First-principles data

Q: What does rVV10 give for TaSnS2Se2 (space group P-3m1)?
A: The density of states within about 0.2 eV of the Fermi level is 0.407 states/eV per atom.

Q: What does PET-OMAD-S (machine-learned potential) give for InAlN2 (space group C2/m)?
A: The energy of formation is -0.44 eV per atom.